First-principles data

BaB$_2$Se$_4$ in No. 66 by r²SCAN+rVV10 => bulk modulus B$_0$ 39 GPa